Simulation summary

With ωB97X-D3(BJ), we obtain for gaseous Mg(EtCp)F (name: (ethylcyclopentadienyl)fluoromagnesium) a minimum Mg–C distance between central atom and ligand of 2.283 angstrom, a largest Mg–C separation between centre and ligand of 2.298 angstrom, a d(Mg–F) of 1.766 angstrom and a EtCp-Mg-F angle of 178 degrees.
With ωB97X-D3(BJ), we obtain for gaseous MgCp(tBu)⁺ (doublet, cation of: (tert-butyl)(cyclopentadienyl)magnesium) a minimum Mg–C distance between central atom and ligand of 2.230 angstrom, a largest Mg–C separation between centre and ligand of 2.245 angstrom and an angle at Mg between C and the center of the Cp ring of 176 degrees.